Simulation summary

Calculations on a cubic Ag1 In1 La1 Sr1(1 1 0) slab (F-43m) (5.5 Å thick layer) with DFT (PBEsol) yield a calculated VBM–CBM gap of 0.00 eV. Calculations on CsCl-type PtAl with v2-sregTM (remark: doubtful) yield a mean density of states in a window of roughly ±0.4 eV centred on EF of 0.346 states/eV per atom. Calculations on a neutral Ru monovacancy in tetragonal Cu1 Ru4 Ti5 (P4/m) (30-site supercell, all Δμ = 0 relative to the elemental phases) with PET-MAD-S 1.6 (machine-learned potential) yield a defect formation enthalpy ΔHf of 2.54 eV. Calculations on a cubic Mo1 Rh1 Ta1 Ti1(1 1 0) slab (F-43m) (11.1 Å thick layer) with MGGAC yield a work function of 4.70 eV.